## cubic iron aluminum germanide Fe<sub>2</sub>AlGe (Fm-3m), Sb at the Ge position (SbGe), 1/8 substitution
r2SCAN results
electronic DOS in a window of about ±0.4 eV centered on the Fermi energy: 0.749 states/eV per atom
DOS spin polarization near E<sub>F</sub>: -12.15 %
maximum local spin moment: 0.145 μ_B

## NbRu2Al (Fm-3m)
WC results
electronic DOS in a window of about ±0.4 eV centered on the Fermi energy: 0.118 states/eV per atom

## Ta4GaB (P4/mcc)
LDA results
electronic DOS in a window of about ±0.4 eV centered on the Fermi energy: 0.491 states/eV per atom

## orthorhombic Sc<sub>6</sub>MnGa<sub>5</sub> intermetallic (Immm), Zr at the Sc position (ZrSc) (next to 6 Ga, 2 Mn and 6 Sc), 1/12 substitution
SG4 results
electronic DOS in a window of about ±0.4 eV centered on the Fermi energy: 0.416 states/eV per atom

## Ti2CGe MAX phase (P63/mmc), neutral C vacancy, 32-atom cell
PBEsol results
electronic DOS in a window of about ±0.4 eV centered on the Fermi energy: 0.493 states/eV per atom

## orthorhombic nickel palladium germanide NiPdGe<sub>2</sub> (Pmn2<sub>1</sub>)
PBEsol results
electronic DOS in a window of about ±0.4 eV centered on the Fermi energy: 0.308 states/eV per atom
ΔH<sub>mix</sub> relative to NiGe (Pnma) and PdGe (Pnma): 41.26 meV atom⁻¹

## tetragonal palladium nickel germanide PdNiGe (P4/nmm), Cr at the Ge position (CrGe), 1/8 substitution
HSE06 results
electronic DOS in a window of about ±0.4 eV centered on the Fermi energy: 0.228 states/eV per atom
DOS spin polarization near E<sub>F</sub>: 43.24 %
net spin magnetization integrated over the cell: 3.177 μ_B
maximum local spin moment: 3.455 μ_B

## hexagonal MoAl<sub>5</sub> intermetallic (P6<sub>3</sub>22), W at the Mo position (WMo), 1/6 substitution
HSE06 results
electronic DOS in a window of about ±0.4 eV centered on the Fermi energy: 0.151 states/eV per atom

## triclinic Sc<sub>3</sub>Hf<sub>9</sub>Al<sub>22</sub>Ga<sub>2</sub> intermetallic (P1), dopants far apart
r²SCAN+SOC results
electronic DOS in a window of about ±0.4 eV centered on the Fermi energy: 0.329 states/eV per atom

## tetragonal strontium palladium rhodium germanide SrPdRhGe<sub>2</sub> (P4/nmm), neutral N at an interstitial site (N<sub>i</sub>), 30-atom host supercell
HSEsol results
electronic DOS in a window of about ±0.4 eV centered on the Fermi energy: 0.294 states/eV per atom

## triclinic Ru<sub>3</sub>Ir<sub>2</sub>Cu<sub>2</sub>Al<sub>3</sub> intermetallic (P-1), neutral vacancy on the Ru sublattice (VRu) (14-fold site), 30-atom host supercell
HSE06 results
electronic DOS in a window of about ±0.4 eV centered on the Fermi energy: 0.522 states/eV per atom

## hcp Ni (P63/mmc), Fe substituting for Ni, 1 in 36
PBEsol results
electronic DOS in a window of about ±0.4 eV centered on the Fermi energy: 1.523 states/eV per atom
DOS spin polarization near E<sub>F</sub>: -69.88 %
net spin magnetization integrated over the cell: 25.41 μ_B
maximum local spin moment: 2.772 μ_B

## RhIn5 (I4/mcm), Pb substituting for In (10-fold site), 1 in 20
r²SCAN+rVV10 results
remark: doubtful
electronic DOS in a window of about ±0.4 eV centered on the Fermi energy: 0.370 states/eV per atom

## CaFe6Ge6 (P6/mmm)
OFR2 results
electronic DOS in a window of about ±0.4 eV centered on the Fermi energy: 0.764 states/eV per atom
maximum local spin moment: 1.815 μ_B

## WMo2VSe8 (P3m1)
r²SCAN+rVV10 results
electronic DOS in a window of about ±0.4 eV centered on the Fermi energy: 0.114 states/eV per atom
DOS spin polarization near E<sub>F</sub>: -21.72 %
maximum local spin moment: 1.084 μ_B

## C15 V<sub>2</sub>Ta (Fd-3m), Nb at the vanadium position (Nb<sub>V</sub>), 1/16 substitution
r2SCAN results
electronic DOS in a window of about ±0.4 eV centered on the Fermi energy: 1.220 states/eV per atom

## In5Ga2Sb7 (F222), Sn substituting for In (site 3 of 3), 1 in 15
r2SCAN results
electronic DOS in a window of about ±0.4 eV centered on the Fermi energy: 0.404 states/eV per atom

## orthorhombic AlGa<sub>2</sub>N<sub>2</sub>As (Imm2), In at the Al position (InAl), 1/5 substitution
LDA results
electronic DOS in a window of about ±0.4 eV centered on the Fermi energy: 0.102 states/eV per atom

## TbNi4Au (F-43m), neutral Au-on-Ni antisite, 24-atom cell
PBEsol+SOC results
electronic DOS in a window of about ±0.4 eV centered on the Fermi energy: 1.718 states/eV per atom
net spin magnetization integrated over the cell: 26.84 μ_B
maximum local spin moment: 5.843 μ_B
magnitude of the largest atomic orbital magnetic moment: 1.231 μ_B

## tetragonal chromium platinum antimonide CrPt<sub>6</sub>Sb (P4/mmm), neutral vacancy on the Pt sublattice (VPt) (next to 2 Cr, 8 Pt and 2 Sb), 32-atom host supercell
PBEsol results
electronic DOS in a window of about ±0.4 eV centered on the Fermi energy: 0.911 states/eV per atom
DOS spin polarization near E<sub>F</sub>: 48.68 %
net spin magnetization integrated over the cell: 13.34 μ_B
maximum local spin moment: 2.958 μ_B

## L12 Co<sub>3</sub>Ti (Pm-3m), Hf at the Ti position (HfTi), 1/8 substitution
r2SCAN results
remark: doubtful
electronic DOS in a window of about ±0.4 eV centered on the Fermi energy: 0.752 states/eV per atom
DOS spin polarization near E<sub>F</sub>: -87.48 %
net spin magnetization integrated over the cell: 23.1 μ_B
maximum local spin moment: 1.359 μ_B

## orthorhombic Mn<sub>2</sub>FePd<sub>3</sub>Ni<sub>6</sub> intermetallic (Amm2), neutral Mn on the Pd site (MnPd) (next to 2 Fe, 2 Mn, 6 Ni and 2 Pd), 24-atom host supercell
r²SCAN+rVV10 results
electronic DOS in a window of about ±0.4 eV centered on the Fermi energy: 0.509 states/eV per atom
DOS spin polarization near E<sub>F</sub>: -40.39 %
net spin magnetization integrated over the cell: 35.36 μ_B
maximum local spin moment: 3.864 μ_B

## ScTiRu6B (F-43m)
HSE06 results
electronic DOS in a window of about ±0.4 eV centered on the Fermi energy: 0.807 states/eV per atom

## hexagonal ordered BaZnGe<sub>0.5</sub>Sn<sub>0.5</sub> (P-6m2), Ga at the Sn position (GaSn), 1/4 substitution
PBEsol results
remark: doubtful: the average over energy may be far from the value at the Fermi level itself, and can even change the other way
electronic DOS in a window of about ±0.4 eV centered on the Fermi energy: 0.482 states/eV per atom

## trigonal scandium copper zinc silicide Sc<sub>3</sub>CuZn<sub>3</sub>Si<sub>2</sub> (P31m), neutral Zn on the Si site (ZnSi), 27-atom host supercell
r2SCAN results
electronic DOS in a window of about ±0.4 eV centered on the Fermi energy: 0.333 states/eV per atom

## rhombohedral Mg<sub>4</sub>Ag<sub>3</sub> intermetallic (R-3), neutral Ag on the Mg site (AgMg) (next to 6 Ag and 2 Mg), 28-atom host supercell
OFR2 results
remark: doubtful
electronic DOS in a window of about ±0.4 eV centered on the Fermi energy: 0.312 states/eV per atom

## tetragonal CrPt<sub>12</sub>Sn<sub>3</sub> intermetallic (P4/mmm)
r2SCAN results
electronic DOS in a window of about ±0.4 eV centered on the Fermi energy: 0.641 states/eV per atom
DOS spin polarization near E<sub>F</sub>: 34.72 %
maximum local spin moment: 3.321 μ_B

## CrB-type yttrium monosilicide, Zr at the Y position (ZrY), 1/16 substitution
r2SCAN results
electronic DOS in a window of about ±0.4 eV centered on the Fermi energy: 0.484 states/eV per atom

## BaSr2Ag6 (P6/mmm)
optPBE-vdW results
electronic DOS in a window of about ±0.4 eV centered on the Fermi energy: 0.404 states/eV per atom

## hexagonal lanthanum palladium arsenide LaPdAs (P6<sub>3</sub>/mmc), Sb at the As position (SbAs), 1/8 substitution
BEEF-vdW results
remark: doubtful: the average over energy may be far from the value at the Fermi level itself, and can even change the other way
electronic DOS in a window of about ±0.4 eV centered on the Fermi energy: 0.500 states/eV per atom

## orthorhombic barium silver antimonide BaAg<sub>2</sub>Sb<sub>2</sub> (Cmme), La at the Ba position (LaBa), 1/6 substitution
PBEsol results
electronic DOS in a window of about ±0.4 eV centered on the Fermi energy: 0.267 states/eV per atom

## cubic TaFe<sub>4</sub>Au intermetallic (F-43m), In at the Au position (InAu), 1/4 substitution
PBEsol results
electronic DOS in a window of about ±0.4 eV centered on the Fermi energy: 0.807 states/eV per atom
DOS spin polarization near E<sub>F</sub>: -16.77 %
net spin magnetization integrated over the cell: 24.39 μ_B
maximum local spin moment: 1.667 μ_B